Calculated properties

Al8Cu3NiRu4 (Amm2), +1% (010) biaxial strain by BEEF-vdW => density of states within about 0.4 eV of the Fermi level 0.346 states/eV per atom
AlGaH2Pb2Sn2 (P3m1) by r²SCAN => formation energy 0.18 eV per atom
CoFe6Pt2Ru (P4mm) by PBEsol => density 12.08 g/cm³, mean distance to the nearest neighbour 2.510 Å, lattice constant a 2.706 Å, lattice constant c 16.63 Å, mean distance from the Ru site to its 13 nearest neighbours 2.642 Å
PdPt (Cmmm) by PBEsol (remark: doubtful: the cells may differ in a second way, such as a distortion that only some of them made, so their differences needn't come from the stated change) => formation energy 0.02 eV per atom